DFT results

SiH2Cl2(a) → SiHCl2(a) + H(a) on Ti5Si3(0001)-Si/Ti by rev-vdW-DF2 (remark: this method missed its lab check; the saddle has no imaginary mode on a rigid slab; the program warned about an electronic state; it probably has a faster way to split) => ETS − E(gas-phase reactant) -2.30 eV
reaction MoH2Cp2* + H* → MoHCp2* + H2* on Si-terminated tetragonal MoSi2(112) by harmonic transition-state theory on r²SCAN+rVV10//rev-vdW-DF2 (remark: the same calculation in rev-vdW-DF2 missed its lab check on barriers) => log10 of the forward rate coefficient in s⁻¹ per surface site at 200 °C, for unit coverages of the reactants 1.4, log10 of the forward rate coefficient in s⁻¹ per surface site at 300 °C, for unit coverages of the reactants 3.3, log10 of the forward rate coefficient in s⁻¹ per surface site at 400 °C, for unit coverages of the reactants 4.7, base-10 logarithm of the per-site reverse rate constant in s⁻¹ at 300 °C and unit coverages 0.9
Ge(111), with one Cl on each top Ge atom, etch step (*Ge)GeCl3 + HCl(g) → *GeH + GeCl4(g) (HCl breaking the last Ge-Ge back bond; once the site has reacted with 2 HCl), 1.25 nm² cell by rev-vdW-DF2//r²SCAN+rVV10 (remark: r2SCAN+rVV10 missed its lab check on barriers; a barrierless path may exist; a lower path may exist; includes the strain of a crowded layer; its electronic state is in doubt; other bonds change too) => activation barrier relative to the adsorbed state 2.01 eV, transition-state energy relative to the separated reactants 1.86 eV, backward barrier from the adsorbed product state 3.41 eV, effective activation energy Ea,eff (largest uphill climb from any state to a later one, desorption included) 2.01 eV
otherwise H-covered Si(001)-2×1 with rebonded SB steps, reaction GeCl4(g) → GeCl3* + Cl* (dissociative adsorption) at two neighbouring rebonded atoms at a step's foot (bare Si and bare Si), 4.73 nm² cell by r²SCAN+rVV10 => interatomic distance of the newly created Ge-Si bond in the reaction product 2.40 Å, interatomic distance of the newly created Cl-Si bond in the reaction product 2.08 Å
amorphous SiO2 with 4.1 OH/nm², band of the Si-Cl stretch of Cl bonded to Si (mixed with the skeletal bend at SiH bonded to Cl and two O; one mode per cell) at the reacting site after the step O-SiHCl2* + H2O → O-SiHCl(OH)* + HCl (earlier: SiHCl3 binds at O-H and loses Cl as HCl), 1.5 nm² surface cell by r²SCAN+rVV10 (remark: not checked against measurements; one small patch, and a learned potential made the glass; the product may have lower forms; less sure, as it couples to atoms that were held) => IIR per cell (E ⊥ surface) 0.4 km/mol
bare Cu(111), reaction Ta(NMe2)5 → C10H29N5Ta* + H* (by C-H scission; Ta(NMe2)5 = pentakis(dimethylamido)tantalum), 0.88 nm² cell by r²SCAN+rVV10 (remark: this method missed its lab check on barriers; crowded by its periodic images) => activation energy from the adsorbed state 0.67 eV, transition-state energy relative to the separated reactants -0.65 eV
W(110) (clean surface), bis(2,4-dimethylpentadienyl)ruthenium adsorbed, surface cell area 1.13 nm² by r²SCAN+rVV10 (remark: crowded by its periodic images; the adsorbed molecule has a nearly broken bond) => molecular E_ads, negative for exothermic adsorption -5.36 eV
F on O's site in a stack of monoclinic ZrO2(010) between TiN(001) electrodes with 5.5 more O per nm², 7.3 Å from the electrode's outer plane at interface 1, in the monoclinic ZrO2, at a site bonded to 3 Zr, 9.2×10¹³ per cm² by HSE06 (remark: one site in one model; not checked against measurements) => defect formation energy at the electrode Fermi level, referenced to F2 and O2 molecules -0.29 eV
shorted BaTiO3-based FeCAP (P4mm phase, (001) orientation) with Ir(001) electrodes, 17 cation planes thick, ending in TiO2, fcc Ir strained to fit the film, abrupt single-domain model by r²SCAN+rVV10 (remark: the same calculation in HSE06 missed its lab check; carriers spilled into the film in r2SCAN+rVV10, so barriers and fields reflect a pinned band edge, not the interface) => EC − EF at the interface that the polarisation points away from 0.36 eV, electron injection barrier at the electrode to which the polarization points -0.34 eV, hole barrier height for polarization directed away from the interface 1.84 eV, p-type SBH (polarization into the interface) 2.55 eV
amorphous In-Ga-O with In:Ga = 1:1, Ga atom (bonded to 4 O at 1.80 to 1.85 Å), quenched structure 4, no defects by r2SCAN (remark: such values missed their lab check; a learned potential made the glass) => C_Q(⁷¹Ga) -12.7 MHz, ηQ 0.48
gas-phase ion-pair process e⁻ + P(SH)2 → P(SH)⁺ + SH⁻ + e⁻ by PBE0-D3(BJ)//ωB97X-D3(BJ) (remark: not checked against measurements) => 0 K thermochemical limit for the reaction 8.97 eV
cubic BAs, Fe dopant on a B site, neutral charge state with 1 unpaired electron by HSE06 (partly with r²SCAN force constants) + T-matrix (remark: not checked against measurements; leaves out scattering by the defect's spin or reorientation; rough, as its spin state depends on the k-points) => ν_res for phonon scattering 1.5 THz